Simulation summary

compound; space group; method; remark; enthalpy of formation [eV per atom]
Ta-Fe-Cu compound Ta4FeCu3; Pmmm; DFT (PBEsol); -; 0.12
Ta-Nb-Co-Cu compound TaNbCo3Cu; R3m; r2SCAN+rVV10; doubtful: a missing or small moment may come from starting with too little spin, or none; 0.02
Nb2Ni; P4/nmm; RPA@r2SCAN; -; -0.09
double perovskite Ca2MnWO6; -; DFT (PBEsol); -; -2.56
ordered CoNiSn0.5Si0.5; Pmc2_1; DFT (PBEsol); -; -0.27
CoNi4Ru2Si4; P3m1; RPA@PBEsol; doubtful: it includes the strain energy of another functional's geometry; -0.27
scandium silicide (ScSi2); Cmcm; PET-OMat-S (machine-learned potential); -; -0.52
Ba2LuBiAu2Te6; C2/m; DFT-LDA; doubtful: it includes the strain energy of another functional's geometry; -0.94
silver mercury titanium sulfide (Ag2Hg2TiS4); I-42m; DFT-LDA; -; -0.31
HfTiAu2Cu2In2; I-4; BEEF-vdW; -; -0.09
Hf-Ni-Zn compound Hf3Ni4Zn2; C2/m; MACE-MPA-0 (machine-learned potential); -; -0.40
In2GaAlP4; P3m1; PET-OMAD-S (machine-learned potential); -; -0.31